Calculations on an O atom (neighbours Ga at 1.80 Å (which has 4 O), In at 2.06 Å (5 O), Zn at 2.19 Å (5 O)) in a-InGaZnO$_4$ at a low density of 5.24 g/cm³ (defect-free, quenched sample 5, 1 eV broadening, energy scale calibrated to ZnO's measured peak) with LAK with a full core hole on r2SCAN geometries (remark: not checked against measurements; a learned potential made the glass) yield an O K-edge XAS peak cross-section (1st of 3 peaks) of 1.00 Mb, an O K-edge XAS peak cross-section (peak 2 of 3) of 0.73 Mb and an O K-edge XANES peak cross-section (peak 3 of 3) of 0.49 Mb.